Calculated properties

Formula & Space group & Method & Result \\
\hline
YPd$_5$S & P4/mmm, no. 123 & r2SCAN meta-GGA & reflectivity at 450 nm 44 %; reflectivity at 550 nm 49 %; reflectivity at 633 nm 53 %; reflectivity at 650 nm 53 % \\
TiCu$_5$Ga$_2$ & P4/mmm, no. 123 & r2SCAN meta-GGA & rigidity modulus 40.7 GPa; Young's modulus of elasticity 112 GPa; ν 0.37; density 8.19 g/cm^3; bulk modulus (K) 147 GPa; elastic anisotropy index Aᵁ 11 \\